Relaxed structures from a DFT study of AlMe2(OiPr) adsorbed on Si(111), with one CH3 on each top Si atom

They can include metastable forms and reference structures, such as a clean host or a free molecule. Learned potentials proposed many of the starting structures, and made any amorphous part.

A slab (AlC14H49OSi54), relaxed in r2SCAN+rVV10 with the first 27 atoms held:
119
Lattice="11.531 0 0 -5.7655 9.9862 0 0 0 35" pbc="T T F"
H 1.919 1.111 5
H 5.762 1.111 5
H 9.606 1.111 5
H -0.003 4.44 5
H 3.841 4.44 5
H 7.684 4.44 5
H -1.925 7.769 5
H 1.919 7.769 5
H 5.762 7.769 5
Si 1.922 1.11 6.495
Si 5.766 1.11 6.495
Si 9.609 1.11 6.495
Si 0 4.438 6.495
Si 3.844 4.438 6.495
Si 7.687 4.438 6.495
Si -1.922 7.767 6.495
Si 1.922 7.767 6.495
Si 5.766 7.767 6.495
Si 0 0 7.28
Si 3.844 0 7.28
Si 7.687 0 7.28
Si -1.922 3.329 7.28
Si 1.922 3.329 7.28
Si 5.766 3.329 7.28
Si -3.844 6.657 7.28
Si 0 6.657 7.28
Si 3.844 6.657 7.28
Si 7.687 -0.001 9.629
Si 11.53 0 9.629
Si 1.922 3.33 9.629
Si 5.764 3.325 9.628
Si 9.607 3.33 9.629
Si -0.001 6.657 9.629
Si 3.844 6.658 9.629
Si 7.684 6.656 9.629
Si -1.923 9.984 9.629
Si 0 2.22 10.409
Si 3.842 2.216 10.416
Si 7.687 2.218 10.415
Si -1.924 5.549 10.414
Si 1.923 5.549 10.415
Si 5.763 5.543 10.412
Si -3.845 8.875 10.413
Si 0 8.875 10.416
Si 3.843 8.876 10.416
Si -0.004 2.224 12.758
Si 3.845 2.218 12.768
Si 7.685 2.219 12.765
Si -1.927 5.549 12.763
Si 1.923 5.549 12.765
Si 5.763 5.542 12.761
Si -3.846 8.871 12.762
Si 0 8.873 12.767
Si 3.845 8.875 12.767
Si 1.916 1.107 13.541
Si -0.002 4.444 13.549
Si 5.767 1.105 13.559
Si 9.61 1.111 13.551
Si 3.842 4.435 13.561
Si 7.685 4.436 13.558
Si -1.923 7.766 13.559
Si 1.924 7.767 13.561
Si 5.766 7.758 13.55
C 5.76 7.713 15.448
C 1.9 1.087 15.458
C 5.769 1.105 15.464
C 9.635 1.128 15.456
C 0.002 4.445 15.452
C 3.832 4.415 15.469
C 7.688 4.435 15.464
C -1.923 7.777 15.464
C 1.928 7.772 15.468
H 2.517 0.265 15.827
H 10.282 0.336 15.838
H 0.871 0.947 15.803
H 10.013 2.08 15.832
H 0.611 3.628 15.842
H -1.008 4.327 15.85
H 2.816 4.302 15.85
H 0.409 5.379 15.845
H 6.401 6.911 15.82
H 4.751 7.528 15.819
H -1.496 8.706 15.846
H 6.385 0.294 15.856
H 4.759 0.974 15.856
H 8.637 0.974 15.87
H 2.288 2.027 15.858
H 6.162 2.045 15.856
H 4.43 3.587 15.853
H 8.287 3.61 15.852
H 6.674 4.328 15.855
H 4.241 5.341 15.877
H 8.102 5.365 15.856
H 2.53 6.95 15.861
H -1.33 6.951 15.861
H -2.936 7.686 15.862
H 0.917 7.668 15.864
H 6.109 8.643 15.897
H 2.346 8.705 15.853
H 4.272 9.025 17.517
H -0.117 2.868 18.056
H -2.263 9.332 18.144
H 3.965 1.053 18.209
O -5.439 9.494 18.309
Al 1.41 0.809 18.414
H 1.545 3.379 18.363
C 4.747 9.121 18.503
C 3.279 0.306 18.616
C 0.782 2.644 18.636
H 5.276 7.035 18.582
H 9.755 1.143 18.778
C 4.708 7.756 19.172
C 9.743 0.181 19.293
H 3.681 7.399 19.27
H 2.937 9.864 19.428
H 3.528 0.199 19.677
H 0.528 2.83 19.686
H 5.155 7.811 20.167
H 10.192 0.312 20.283

A slab (AlC14H49OSi54), relaxed in r2SCAN+rVV10 with the first 27 atoms held:
119
Lattice="11.531 0 0 -5.7655 9.9862 0 0 0 35" pbc="T T F"
H 1.919 1.111 5
H 5.762 1.111 5
H 9.606 1.111 5
H -0.003 4.44 5
H 3.841 4.44 5
H 7.684 4.44 5
H -1.925 7.769 5
H 1.919 7.769 5
H 5.762 7.769 5
Si 1.922 1.11 6.495
Si 5.766 1.11 6.495
Si 9.609 1.11 6.495
Si 0 4.438 6.495
Si 3.844 4.438 6.495
Si 7.687 4.438 6.495
Si -1.922 7.767 6.495
Si 1.922 7.767 6.495
Si 5.766 7.767 6.495
Si 0 0 7.28
Si 3.844 0 7.28
Si 7.687 0 7.28
Si -1.922 3.329 7.28
Si 1.922 3.329 7.28
Si 5.766 3.329 7.28
Si -3.844 6.657 7.28
Si 0 6.657 7.28
Si 3.844 6.657 7.28
Si -0.001 -0.001 9.629
Si 7.687 0 9.63
Si 1.919 3.329 9.629
Si 5.766 3.328 9.629
Si 9.607 3.329 9.629
Si -3.843 6.655 9.629
Si 0.002 6.658 9.628
Si 3.844 6.658 9.63
Si -1.923 9.984 9.629
Si -0.002 2.219 10.415
Si 3.842 2.218 10.409
Si 7.687 2.218 10.417
Si -1.918 5.548 10.413
Si 1.924 5.547 10.416
Si 5.766 5.546 10.414
Si -3.845 8.873 10.414
Si 0.001 8.876 10.415
Si 3.844 8.877 10.417
Si -0.005 2.218 12.764
Si 3.838 2.209 12.756
Si 7.685 2.219 12.768
Si -1.919 5.547 12.762
Si 1.919 5.548 12.767
Si 5.768 5.546 12.764
Si -3.846 8.868 12.763
Si -0.001 8.873 12.766
Si 3.844 8.876 12.767
Si 1.915 1.101 13.546
Si 3.845 4.43 13.538
Si 5.762 1.107 13.553
Si 9.607 1.108 13.562
Si 0.002 4.435 13.561
Si 7.692 4.44 13.554
Si -1.921 7.764 13.558
Si 1.923 7.768 13.559
Si 5.764 7.762 13.56
C 1.916 1.102 15.449
C 5.741 1.123 15.458
C 9.604 1.112 15.468
C 0.027 4.437 15.468
C 3.866 4.421 15.456
C 7.737 4.458 15.453
C -1.917 7.768 15.465
C 1.925 7.77 15.464
C 5.758 7.756 15.466
H 2.524 0.287 15.844
H 0.905 0.987 15.844
H 4.727 0.981 15.839
H 2.32 2.037 15.839
H 6.11 2.076 15.842
H 0.63 3.61 15.849
H 4.502 3.599 15.799
H 8.4 3.674 15.822
H 2.856 4.286 15.849
H 4.27 5.363 15.83
H 8.115 5.413 15.824
H 4.741 7.66 15.85
H 6.369 0.331 15.87
H 10.199 0.286 15.864
H 8.589 1.01 15.856
H 10.02 2.042 15.859
H -0.979 4.332 15.878
H 6.756 4.297 15.904
H 0.45 5.367 15.852
H -1.317 6.945 15.855
H 6.345 6.925 15.862
H 2.547 6.964 15.856
H 0.916 7.638 15.858
H -2.929 7.663 15.86
H -1.5 8.7 15.851
H 2.317 8.711 15.855
H 6.177 8.683 15.863
H 7.365 2.55 17.561
H 3.284 1.69 18.091
H 4.429 6.629 18.135
H 2.731 6.134 18.196
H 1.988 2.869 18.309
O 5.932 3.807 18.279
Al 4.26 4.075 18.385
C 6.945 2.86 18.529
H 5.637 1.138 18.621
C 3.002 2.602 18.622
C 3.726 5.934 18.602
H 8.415 4.41 18.799
C 6.407 1.62 19.225
C 8.054 3.526 19.326
H 7.207 0.897 19.399
H 8.891 2.841 19.477
H 2.94 2.338 19.684
H 3.687 6.195 19.666
H 5.971 1.887 20.192
H 7.678 3.838 20.303

A slab (AlC14H49OSi54), relaxed in r2SCAN+rVV10 with the first 27 atoms held:
119
Lattice="11.531 0 0 -5.7655 9.9862 0 0 0 35" pbc="T T F"
H 1.919 1.111 5
H 5.762 1.111 5
H 9.606 1.111 5
H -0.003 4.44 5
H 3.841 4.44 5
H 7.684 4.44 5
H -1.925 7.769 5
H 1.919 7.769 5
H 5.762 7.769 5
Si 1.922 1.11 6.495
Si 5.766 1.11 6.495
Si 9.609 1.11 6.495
Si 0 4.438 6.495
Si 3.844 4.438 6.495
Si 7.687 4.438 6.495
Si -1.922 7.767 6.495
Si 1.922 7.767 6.495
Si 5.766 7.767 6.495
Si 0 0 7.28
Si 3.844 0 7.28
Si 7.687 0 7.28
Si -1.922 3.329 7.28
Si 1.922 3.329 7.28
Si 5.766 3.329 7.28
Si -3.844 6.657 7.28
Si 0 6.657 7.28
Si 3.844 6.657 7.28
Si 0.001 0 9.629
Si 3.843 0.001 9.629
Si 7.687 0.001 9.629
Si -1.923 3.329 9.629
Si 1.922 3.329 9.628
Si 5.765 3.329 9.629
Si -3.843 6.658 9.629
Si 0 6.659 9.629
Si 3.846 6.658 9.628
Si 0 2.22 10.412
Si 3.844 2.219 10.416
Si 7.687 2.219 10.416
Si -1.92 5.548 10.415
Si 1.923 5.549 10.41
Si 5.768 5.548 10.415
Si -3.842 8.875 10.415
Si 0 8.878 10.415
Si 3.845 8.877 10.413
Si 0 2.213 12.761
Si 3.841 2.217 12.766
Si 7.686 2.218 12.766
Si -1.924 5.549 12.766
Si 5.767 5.548 12.764
Si 1.925 5.552 12.758
Si -3.843 8.873 12.765
Si -0.002 8.88 12.766
Si 3.847 8.876 12.762
Si 0.005 4.437 13.539
Si 3.844 4.439 13.55
Si 1.923 7.771 13.549
Si 1.92 1.105 13.556
Si 5.764 1.111 13.561
Si 9.608 1.107 13.554
Si 7.689 4.436 13.559
Si -1.92 7.767 13.561
Si 5.767 7.765 13.558
C 1.911 1.109 15.456
C 5.762 1.116 15.468
C 9.616 1.116 15.458
C 0.019 4.441 15.456
C 7.704 4.439 15.465
C 3.856 4.452 15.453
C -1.914 7.767 15.468
C 1.929 7.769 15.453
C 5.771 7.766 15.465
H 10.033 2.049 15.839
H 0.628 3.607 15.819
H 4.506 3.666 15.841
H -0.996 4.333 15.841
H 0.441 5.382 15.82
H 4.226 5.407 15.832
H 8.117 5.374 15.85
H 2.544 6.953 15.838
H 2.331 8.705 15.847
H 2.552 0.321 15.856
H 6.36 0.294 15.864
H 10.218 0.296 15.854
H 0.905 0.953 15.852
H 4.747 1.011 15.856
H 8.605 1.015 15.858
H 6.174 2.049 15.857
H 2.267 2.061 15.852
H 8.312 3.62 15.853
H 2.858 4.289 15.865
H 6.696 4.328 15.869
H -1.305 6.948 15.857
H 6.368 6.939 15.853
H 0.922 7.645 15.854
H -2.925 7.651 15.863
H 4.758 7.663 15.859
H -1.506 8.701 15.858
H 6.19 8.695 15.854
H 3.451 2.501 17.634
H 1.715 6.459 18.134
H 9.995 2.558 18.159
H -2.168 4.211 18.172
O 1.615 3.062 18.306
H -0.015 6.772 18.296
Al 0.398 4.24 18.402
H 3.63 4.854 18.391
C 2.971 2.801 18.578
C -1.411 3.549 18.601
C 0.805 6.134 18.642
H 2.53 0.769 19.14
C 3.694 4.03 19.104
H 4.749 3.813 19.282
C 3.066 1.629 19.542
H 4.107 1.346 19.713
H -1.653 3.45 19.665
H 0.943 6.357 19.706
H 3.249 4.357 20.049
H 2.616 1.895 20.502

The free adsorbate (AlC5H13O), relaxed in r2SCAN+rVV10:
20
AlC5H13O
Al 1.225 0.65 -0.261
C 3.113 0.205 -0.359
H 3.595 0.7 -1.207
H 3.282 -0.868 -0.46
H 3.649 0.545 0.532
C 0.575 2.478 -0.063
H 1.391 3.203 -0.037
H -0.007 2.605 0.854
H -0.088 2.763 -0.886
C -2.028 0.047 0.378
C -1.198 -1.013 -0.329
C -1.331 -2.369 0.344
O 0.168 -0.664 -0.375
H -3.081 -0.239 0.404
H -1.949 1.012 -0.125
H -1.682 0.167 1.409
H -1.555 -1.102 -1.365
H -0.716 -3.107 -0.17
H -0.996 -2.305 1.381
H -2.368 -2.709 0.335
